Simulation summary

Within r2SCAN meta-GGA, Tl4RuO4 (C2/m) is found to have an average DOS within approximately ±0.2 eV of the Fermi level of 0.230 states/eV per atom and a largest local spin magnetic moment μ_spin of 1.596 μB.